DFT results

compound; system; theory; remark; result
clean Mo(110); "reaction OctPO3H2 → C8H18O3P* + H* (by O-H scission; OctPO3H2 = octylphosphonic acid), in-plane cell area 1.54 nm²"; r²SCAN+rVV10; not checked against measurements; ΔE_r for forming the adsorbed products from the non-interacting reactants, with the surface annealed -4.24 eV
IrI₃* → IrI₂* + I* on Ir(111); -; RPBE//rev-vdW-DF2; this method puts whole depositions too far uphill; reaction energy E_rxn, non-interacting separate adsorbates -0.01 eV
dissociation of SiH₂OC(CF₃)(CHC(CF₃)(O))* into hfac* and SiH₂* on the Ru(0001) surface; hfac: hexafluoroacetylacetonate; r²SCAN+rVV10//rev-vdW-DF2; not checked against measurements; reaction energy E_rxn, non-interacting separate adsorbates -0.12 eV
dried amorphous SiO2, with strained, exposed Si and 1.4 free OH per nm²; reaction SiHCl3 → SiCl3* + H*, 1.45 nm² cell; rev-vdW-DF2//r²SCAN+rVV10; "not checked against measurements; one patch of a glass that a learned potential made; the slab has a lower form"; reaction energy to the adsorbed products, relative to the separated reactants -1.50 eV
the reaction SiH2I* → SiH2* + I* on Si-terminated C49-TiSi2(021) (axes a < c < b); -; RPBE//rev-vdW-DF2; not checked against measurements; reaction energy E_rxn, non-interacting separate adsorbates -0.27 eV
dissociation of adsorbed Al(CH₃CH(CH₂)CH₃)F₂ into adsorbed Al(CH₃CH(CH₂)CH₃)F and F on Al/Ni-terminated NiAl(110); -; RPBE//rev-vdW-DF2; this method puts whole depositions too far uphill; reaction energy E_rxn, non-interacting separate adsorbates 0.63 eV
clean Cu(111); "reaction RuCp2 → C10H9Ru* + H* (by C-H scission; RuCp2 = bis(cyclopentadienyl)ruthenium) at a full inhibitor layer of ethanol (bound by EtOH → C2H5O* + ½ H2; 4.7 per nm²), less one molecule per cell,, in-plane cell area 1.48 nm²"; rev-vdW-DF2//r²SCAN+rVV10; "not checked against measurements; the inhibitors move aside, over an unknown barrier"; reaction energy to the adsorbed products, relative to the separated reactants 0.32 eV
amorphous Al₂O₃ with 7.2 OH/nm²; "reaction Mo(CO)6 → Mo(CO)5* + CO at a full inhibitor layer of (dimethylamino)dimethyl(octyl)silane (bound by SiMe2(nOct)(NMe2) + H* → SiC10H23* + C2H7N; 2.7 per nm²), less one molecule per cell,, in-plane cell area 1.11 nm²"; ωB97M-V//r²SCAN+rVV10; "not checked against measurements; one patch of a glass that a learned potential made; the slab has a lower form"; reaction energy to the adsorbed products, relative to the separated reactants 0.38 eV